| formula | symmetry | system | functional | remark | result | lab value |
|---|---|---|---|---|---|---|
| Zr2PtNiGe4 | Pm | - | vdW-DF2 | - | computed energy band gap 0.0 eV | - |
| Ca2PdO4 | Fd-3m | - | PBEsol+DMFT | - | highest long-lived on-site d-electron moment in the paramagnetic (PM) phase 1.190 μ_B; max. instantaneous d moment 1.652 μ_B; quasiparticle mass enhancement 2.055 | - |
| HfFeRhAl(110) | F-43m | 4.3-Å-thick slab | PBEsol+DMFT | - | computed energy band gap 0.0 eV | - |
| V4Fe3CoPt2Ni6 | C2 | - | GGA-PBEsol | - | formation enthalpy -0.2 eV per atom | - |
| La5Se4S | I4/mmm | - | r2SCAN meta-GGA | - | a 4.290 Å; c lattice constant 30.31 Å; crystallographic density D_x 6.205 g cm⁻³; avg. NN distance r_NN 3.001 Å; shortest nearest-neighbor distance 2.926 Å | - |
| scheelite-type yttrium orthovanadate | - | In_V center, 1/4 substitution | r2SCAN meta-GGA | - | net spin magnetic moment per cell 1.999 μ_B; maximum atom-resolved spin moment 0.559 μ_B | - |
| Ba2CaYTe4 | P2/m | Vac_Te^{0} center (next to 3 Ba, 2 Ca and 1 Y), simulation box of 32 atoms | GGA-PBEsol | - | near-Fermi-level density of states (DOS, window half-width ≈ 0.4 eV) 0.393 states/eV per atom | - |
| LiBa3Ta2O9 | P-3m1 | Vac_Ba^{0} center (site 1 of 2), 30-atom supercell, referenced to the pure elements | LAK | doubtful: it includes the strain energy of another functional's geometry | defect formation energy 10.2 eV | - |
| FrMnCl3 | P6_3/mmc | Bi_Mn center, 1/6 substitution | r2SCAN meta-GGA | - | a 7.536 Å; c lattice constant 6.155 Å; avg. dopant–NN distance (6 neighbors) 2.799 Å; relative change in volume per atom 1.705 % | - |
| chalcopyrite silver gallium selenide | I-42d | P_Se center, 1/16 substitution | GGA-PBEsol | - | net spin magnetic moment per cell 0.911 μ_B; maximum atom-resolved spin moment 0.164 μ_B | - |
| KAg2SbSe4 | I-42m | Vac_K^{0} center, simulation box of 32 atoms | GGA-PBEsol | - | near-Fermi-level density of states (DOS, window half-width ≈ 0.4 eV) 0.295 states/eV per atom | - |
| Sr3AuIn3Ge2 | P-62m | - | GGA-PBEsol | - | C33 104.2 GPa; C44 43.72 GPa; ν_VRH 0.217; polycrystalline longitudinal sound velocity 3.805 km/s; polycrystalline transverse sound velocity 2.287 km/s; Debye temperature from elastic constants 256.6 K | - |
| Nb3Mo | Fm-3m | Mn_Mo center, 1/8 substitution | r2SCAN meta-GGA | - | near-Fermi-level density of states (DOS, window half-width ≈ 0.4 eV) 1.046 states/eV per atom | - |
| KTiO6I | P312 | - | HSE06 hybrid DFT | - | computed energy band gap 3.7 eV | - |
| NiCu2Si | I-4m2 | - | r2SCAN meta-GGA | - | a 3.612 Å; c lattice constant 6.825 Å; crystallographic density D_x 7.975 g cm⁻³; avg. NN distance r_NN 2.485 Å; shortest nearest-neighbor distance 2.485 Å | - |
| InGa2AlSb4 | P-4m2 | - | GGA-PBEsol | - | computed E_LUMO − E_HOMO 0.073 eV | - |
| AuCu3 | Pmmm | Vac_Au^{0} center, simulation box of 32 atoms | vdW-DF-C09 | - | near-Fermi-level density of states (DOS, window half-width ≈ 0.4 eV) 0.292 states/eV per atom | - |
| SrTiO3 | R-3 | (10-11) surface, 8.9 Å film | r2SCAN+D3(BJ) | - | computed E_g^dir 4.088 eV | bulk SrTiO3 (cubic perovskite, Pm-3m): smallest direct gap = 3.75 eV |
| Ti5IrGa2(100) | I4/mmm | 11.3-Å-thick slab | r2SCAN+D3(BJ) | - | WF 4.6 eV | - |
| Ca2Pt3InGa4 | P-4m2 | In_Ca^{0} center, simulation box of 30 atoms | HISS | - | near-Fermi-level density of states (DOS, window half-width ≈ 0.4 eV) 0.352 states/eV per atom | - |
| Co6NiAgCu4 | Cm | - | GGA-PBEsol | - | incompressibility 191 GPa | - |
| ZrWSi(001) | Pnma | 8.2-Å-thick slab | PET-MAD-S 1.6 (machine-learned potential) | - | specific surface energy 2.7 J/m2 | - |
| Al3N2P | Cm | Vac_N^{0} center (site 4 of 4), 36-atom supercell, referenced to the pure elements | HSE06 hybrid DFT | doubtful: it includes the strain energy of another functional's geometry | defect formation energy 4.2 eV | - |
| BaSr5N3H3 | P31m | - | r2SCAN meta-GGA | doubtful | directional harmonic mean hole mass ⟨1/m_h*⟩⁻¹ 2.962 m_e | - |